DFT results

formula & space group & system & functional & result \\
\hline
Co2PtNi & I4/mmm & -3% biaxial strain in the (100) plane & AM05 & N(E) within ~0.2 eV of E_F 1.223 states/eV per atom; average Fermi velocity 2.766 10⁵ m/s; spin polarisation near the Fermi level -73.15 %; largest on-site spin moment 1.758 Bohr magnetons \\
monoclinic InNb & P21/m & - & DFT-r2SCAN & N(E) within ~0.2 eV of E_F 0.376 states/eV per atom; average Fermi velocity 4.182 10⁵ m/s; direction-averaged Drude plasma frequency 3.290 eV; ρ_0λ averaged over transport directions 23.50 10⁻¹⁶ Ω m² \\
orthorhombic Al2CoPt & Pmc21 & - & DFT-HSE06 & N(E) within ~0.2 eV of E_F 0.324 states/eV per atom \\
Sr2CuO2F2 & I4/mmm & - & BLYP & N(E) within ~0.2 eV of E_F 0.103 states/eV per atom \\
cubic NZn & F-43m & constrained to the CoN lattice & BEEF-vdW & N(E) within ~0.2 eV of E_F 0.650 states/eV per atom; average Fermi velocity 5.159 10⁵ m/s \\
tetragonal AgPdSc2 & P4/mmm & - & DFT-HSE06 & N(E) within ~0.2 eV of E_F 0.574 states/eV per atom; average Fermi velocity 6.445 10⁵ m/s; Hill shear modulus 36.72 GPa; aggregate Young's modulus Y (VRH) 97.84 GPa; C11 147.6 GPa; C12 73.21 GPa \\
Sc5Au & C2/m & - & r2SCAN+D3(BJ) & N(E) within ~0.2 eV of E_F 1.246 states/eV per atom \\
CaAl2Ga4 & I4/mmm & - & DFT-PBEsol & N(E) within ~0.2 eV of E_F 0.404 states/eV per atom \\
orthorhombic CoGe2Ni & Pmc21 & - & DFT-PBEsol & N(E) within ~0.2 eV of E_F 0.350 states/eV per atom \\
orthorhombic NbNiRuW & Pmmm & - & optPBE-vdW & N(E) within ~0.2 eV of E_F 0.779 states/eV per atom; average Fermi velocity 4.747 10⁵ m/s \\
orthorhombic CN2Nb2Ru2 & Imm2 & - & HSE03 & N(E) within ~0.2 eV of E_F 0.236 states/eV per atom \\
tetragonal GdSSn & P4/nmm & - & PBEsol+SOC & N(E) within ~0.2 eV of E_F 0.447 states/eV per atom; largest on-site spin moment 6.732 Bohr magnetons; largest orbital moment magnitude on any atom 0.049 Bohr magnetons \\
tetragonal CdNi6Ta & P4/mmm & constrained to the TaNi6In lattice & HISS & N(E) within ~0.2 eV of E_F 0.349 states/eV per atom \\
tetragonal Nb2Pt & I4/mcm & external pressure of 9 GPa & DFT-PBEsol & N(E) within ~0.2 eV of E_F 0.942 states/eV per atom \\
orthorhombic HfMoPt4 & Pmmm & - & r2SCAN-L & N(E) within ~0.2 eV of E_F 0.567 states/eV per atom \\
Sc3CoAl3Ge2 & P-62m & +1.5% biaxial strain in the (10-10) plane, other dimensions held & DFT-PBEsol & N(E) within ~0.2 eV of E_F 0.325 states/eV per atom; strain energy per atom 6.080 meV atom⁻¹; ⟨σ_∥⟩ (tension positive) 3.786 GPa \\
Rh2Ni2Mg3In & Fmmm & - & DFT-PBEsol & N(E) within ~0.2 eV of E_F 0.236 states/eV per atom \\
orthorhombic MoNb3Ru2 & Cmmm & - & DFT-HSE06 & N(E) within ~0.2 eV of E_F 0.404 states/eV per atom \\
HfTaSi & P4/nmm & - & DFT (LDA) & N(E) within ~0.2 eV of E_F 0.411 states/eV per atom \\
tetragonal AgGaPdPt & I4/mmm & - & rev-vdW-DF2 & N(E) within ~0.2 eV of E_F 0.275 states/eV per atom \\
tetragonal AgBaN2 & P4/mmm & constrained to the BaAgO2 lattice & LAK & N(E) within ~0.2 eV of E_F 1.173 states/eV per atom; average Fermi velocity 2.923 10⁵ m/s \\
PtPdCu6 & P4/mmm & on the lattice of PtNiCu6 & DFT-HSE06 & N(E) within ~0.2 eV of E_F 0.280 states/eV per atom \\
AgZn2Ga & R3m & - & r2SCAN+SOC & N(E) within ~0.2 eV of E_F 0.263 states/eV per atom; average Fermi velocity 10.37 10⁵ m/s \\
hexagonal C2SbSc4Sn & P-6m2 & - & r2SCAN+D3(BJ)-ATM+SOC & N(E) within ~0.2 eV of E_F 0.344 states/eV per atom \\
rhombohedral AlCuO6Sn2 & R3 & external pressure of 16 GPa & OFR2 & N(E) within ~0.2 eV of E_F 0.633 states/eV per atom \\
tetragonal LiTi & P4/nmm & - & DFT-PBEsol & N(E) within ~0.2 eV of E_F 0.928 states/eV per atom; average Fermi velocity 2.672 10⁵ m/s; direction-averaged Drude plasma frequency 3.862 eV; in-plane Drude plasma frequency 3.850 eV; intraband plasma frequency ω_p (E ∥ c) 3.885 eV; ρ_0λ averaged over transport directions 12.20 10⁻¹⁶ Ω m² \\
tetragonal AlCaHfIr2 & I-4m2 & - & SOGGA11 & N(E) within ~0.2 eV of E_F 0.516 states/eV per atom \\
trigonal Ge3Si4Sn & P3m1 & - & DFT (LDA) & N(E) within ~0.2 eV of E_F 0.093 states/eV per atom \\
orthorhombic P2ScY2Zr & Immm & (001) biaxial strain, ε = -0.8% & DFT-HSE06 & N(E) within ~0.2 eV of E_F 0.830 states/eV per atom; strain energy per atom 1.428 meV atom⁻¹; ⟨σ_∥⟩ (tension positive) -1.398 GPa \\
orthorhombic NbRh2 & Cmcm & constrained to the WRh2 lattice & DFT (LDA) & N(E) within ~0.2 eV of E_F 0.930 states/eV per atom \\
tetragonal Pb4Se2Te3Zn & I-4m2 & constrained to the ZnHg4Se2Te3 lattice & DFT-r2SCAN & N(E) within ~0.2 eV of E_F 0.098 states/eV per atom \\
BaCu2 & P6/mmm & - & DFT-PBEsol & N(E) within ~0.2 eV of E_F 0.433 states/eV per atom; average Fermi velocity 5.347 10⁵ m/s; Hill shear modulus 20.57 GPa; aggregate Young's modulus Y (VRH) 53.69 GPa; C11 78.29 GPa; C12 37.51 GPa \\